Computed values

Measurements on NaTaO3 (perovskite) find a band gap of 4.0 eV (undoped photocatalyst). According to GGA-PBE, tetragonal perovskite sodium tantalate has a theoretical energy band gap of 2.31 eV.